Simulation summary

| crystal | symmetry | system | method | remark | result |
|---|---|---|---|---|---|
| an extra Li atom in amorphous SrTiO3 | - | Fermi level at mid-gap | r2SCAN | not checked against measurements; a learned potential made the glass | charge state with the lowest formation energy 1 e |
| amorphous InGaZnO4 with one added Sb atom | - | Fermi level at mid-gap | r2SCAN | not checked against measurements; a learned potential made the glass; the cell was lower at charge +3 and +4, which isn't counted | charge state with the lowest formation energy 5 e |
| an extra Co atom in amorphous Si2N2O | - | Fermi level at mid-gap | r2SCAN+rVV10 on r2SCAN geometries | not checked against measurements; a learned potential made the glass; the guest binds to a flaw of the glass in some cells | charge state with the lowest formation energy 0.00 e |
| Si | Fd-3m | nickel interstitial at the extrinsic Frank partial, Burgers vector 1/3⟨111⟩, line along ⟨110⟩, fault plane (111), core structure: 5/7 ring, with every atom fourfold, one defect per 15.4 Å of line | HSE06 on r2SCAN geometries | not checked against measurements | ground-state charge of the core-segregated defect with EF at the middle of the band gap 0.00 e; stable q (bulk site, EF − EV = Eg/2) 0.00 e |
| extra Pb atom in amorphous fluorosilicate glass (SiOF) with 7% F | - | Fermi level at mid-gap | r2SCAN | not checked against measurements; the glass is a bond-switching model | charge state with the lowest formation energy 1 e |
| amorphous Nb2O5 with one added K atom | - | Fermi level at mid-gap | DD-PBE0 on r2SCAN geometries | not checked against measurements; a learned potential made the glass | charge state with the lowest formation energy 1 e |
| an extra Ga atom in phosphosilicate glass with one P to eight Si | - | Fermi level at mid-gap | r2SCAN+rVV10 on r2SCAN geometries | not checked against measurements; the glass is a bond-switching model | charge state with the lowest formation energy 1 e |
| amorphous Si4O5N2 with one added Y atom | - | Fermi level at mid-gap | r2SCAN | not checked against measurements; a learned potential made the glass | charge state with the lowest formation energy 1 e |
| amorphous Si3N4 with one added Ga atom | - | Fermi level at mid-gap | r2SCAN+rVV10 on r2SCAN geometries | not checked against measurements; a learned potential made the glass; the guest binds to a flaw of the glass in some cells | charge state with the lowest formation energy 1 e |
| interstitial Co atom in OSG (SiCOH) with two methyl groups per three Si atoms | - | Fermi level at mid-gap | HSE06 on r2SCAN geometries | not checked against measurements; the glass is a bond-switching model; a higher charge may be more stable | charge state with the lowest formation energy 1 e |
| an extra Ga atom in organosilicate glass (SiCOH) with two methyl groups to three Si | - | Fermi level at mid-gap | r2SCAN+rVV10 on r2SCAN geometries | not checked against measurements; the glass is a bond-switching model | charge state with the lowest formation energy 1 e |
| an extra La atom in organosilicate glass (SiCOH) with CH2 as a quarter of its bridges | - | Fermi level at mid-gap | PBEsol on r2SCAN geometries | not checked against measurements; the glass is a bond-switching model | charge state with the lowest formation energy 1 e |